tetragonal Rh-Ni-Hg compound RhNiHg₂ (P4/mmm, #123) by HSE06 (remark: without LO-TO splitting) -> highest phonon wavenumber at q = 0 (without LO–TO splitting) 196 cm^-1